Computed values

Formula; Symmetry; Functional; Result; measured
KCoHfS3; P21/m; r²SCAN; "hole effective mass along b 1.7 m_e; hole mass 6° off [101] 11 m_e; hole mass 2° off [10−1] 38 m_e"; -
C35H24N2O14Rh2; P-1; r2SCAN+rVV10; effective mass of holes in the a direction 0.75 m_e; -
RbEuMnO3; Cmcm; r2SCAN+U; "effective hole mass along the crystallographic c axis 4.2 m_e; hole effective mass along b 8.8 m_e; effective mass of holes in the a direction 16 m_e"; -
K4Mg2PbSn; Amm2; r²SCAN; "hole effective mass along b 0.55 m_e; effective mass of holes in the a direction 0.94 m_e; effective hole mass along the crystallographic c axis 3.5 m_e"; -
C20H20O6; P-1; r2SCAN+rVV10; "hole mass 15° off [1−11] 6.7 m_e; hole effective mass mh* at 13° from [100] 7.6 m_e; mh* (21° from b*) 36 m_e"; -
K2ReO4; C2/m; r²SCAN; "hole effective mass mh* at 14° from [100] 6.6 m_e; hole effective mass along b 12 m_e; effective mass of holes at 14° to the ab-plane normal 14 m_e"; -
palmierite (potassium lead sulfate); -; r²SCAN; "hole effective mass mh* in the (001) plane 2.4 m_e; effective hole mass along the crystallographic c axis 14 m_e"; -
Cs2NbSeS2; C2/m; r2SCAN+rVV10; "hole effective mass along b 1.3 m_e; effective hole mass along the crystallographic c axis 11 m_e"; -
GdAg3Cl6; C2; r2SCAN+rVV10; "mh* along [10−1] 0.60 m_e; mh* along [101] 12 m_e"; -
Cm5Tc2O12; C2/m; r²SCAN; "m* of holes at 8° from the c-axis 4.1 m_e; hole effective mass along b 6.3 m_e; hole effective mass at 8° from the normal to the bc plane 14 m_e"; -
Sr3NbN3; P63/m; r²SCAN; "hole effective mass mh* in the (001) plane 38 m_e; effective hole mass along the crystallographic c axis 0.45 m_e"; -
Ca2YbSb2; P-3m1; r2SCAN+rVV10; "hole effective mass mh* in the (001) plane 12 m_e; effective hole mass along the crystallographic c axis 14 m_e"; -
Cs2Y2NpSe6; C2/m; r2SCAN+rVV10; "hole effective mass along b 2.7 m_e; effective mass of holes in the a direction 6.8 m_e"; -
4H-germanium; -; r²SCAN; "hole effective mass mh* in the (001) plane 0.32 m_e; effective hole mass along the crystallographic c axis 0.48 m_e"; "Ge (Fd-3m): hole mass 0.28 m_e (298 K); Ge (phase not stated): hole mass 0.37 m_e (4 K, averaged mass)"
Cs2SnIBrCl2; I4mm; r2SCAN+rVV10; hole effective mass mh* in the (001) plane 0.17 m_e; -
CsRb2NpO5; Immm; r²SCAN; "effective hole mass along the crystallographic c axis 2.3 m_e; effective mass of holes in the a direction 3.9 m_e; hole effective mass along b 9.6 m_e"; -
Al2AmTe4; P4/nbm; r2SCAN+rVV10; "hole effective mass mh* in the (001) plane 3.0 m_e; effective hole mass along the crystallographic c axis 6.4 m_e"; -
AgSbTeO6; P-31c; r²SCAN; "hole effective mass mh* in the (001) plane 2.2 m_e; effective hole mass along the crystallographic c axis 1.4 m_e"; -
C7H12N6; P-1; r2SCAN+rVV10; "m* of holes at 16° from the c-axis 2.8 m_e; mh* (19° from b*) 5.2 m_e; hole effective mass mh* at 23° from [100] 19 m_e"; -
MgGe(PO4)2; C2/m; r²SCAN; "hole effective mass along b 1.1 m_e; hole mass 19° off [101] 2.5 m_e; hole mass 9° off [10−1] 12 m_e"; -
SrGeS2; C2/m; r2SCAN+rVV10; "hole effective mass along b 0.081 m_e; hole mass 21° off [101] 0.86 m_e; hole mass 12° off [10−1] 2.9 m_e"; -
GaSiO3; P-31m; r²SCAN; "hole effective mass mh* in the (001) plane 1.6 m_e; effective hole mass along the crystallographic c axis 0.30 m_e"; -
MnAlPa2O8; C2/m; r²SCAN; "hole effective mass at 2° from the normal to the bc plane 0.57 m_e; hole effective mass along b 4.2 m_e; m* of holes at 2° from the c-axis 9.6 m_e"; -
NiC4O4·4H2O; C2/c; r2SCAN+U+rVV10; "effective hole mass along the crystallographic c axis 1.3 m_e; hole effective mass along b 4.9 m_e; effective mass of holes normal to the (100) plane 12 m_e"; -
AgSc(SeO4)2; C2/m; r²SCAN; "hole mass 23° off [101] 3.7 m_e; hole effective mass along b 6.9 m_e; hole mass 14° off [10−1] 8.8 m_e"; -
Na3Pb2PaSe6; C2/m; r2SCAN+rVV10; "effective mass of holes in the a direction 0.42 m_e; hole effective mass along b 0.56 m_e; effective hole mass along the ab-plane normal 2.9 m_e"; -
Fe6OF11; Amm2; r2SCAN+U; effective mass of holes in the a direction 6.0 m_e; -
Bi4Mg(P2O7)4; P1; r²SCAN; "hole mass 5° off [1−10] 2.4 m_e; hole effective mass mh* at 24° from [100] 12 m_e"; -
CsLi2Sb; Pmmn; r2SCAN+rVV10; "effective mass of holes in the a direction 0.21 m_e; hole effective mass along b 0.70 m_e; effective hole mass along the crystallographic c axis 24 m_e"; -
Na4TlY3O8; R-3m; r²SCAN; "hole effective mass mh* in the (001) plane 1.9 m_e; effective hole mass along the crystallographic c axis 5.7 m_e"; -
C3H9AlCl2OSi; P21/c; r2SCAN+rVV10; "effective mass of holes in the a direction 3.2 m_e; hole effective mass along b 38 m_e"; -
WTe2 (tungsten ditelluride); R3m; r2SCAN+rVV10; "hole effective mass mh* in the (001) plane 0.92 m_e; effective hole mass along the crystallographic c axis 1.6 m_e"; -